We ran HSE12s on a neutral Se-on-Si antisite defect (next to 2 Se and 2 Si) in a sheet of Si2Se (24-atom simulation cell) (remark: doubtful) and found that its VBM depth below vacuum is 5.31 eV.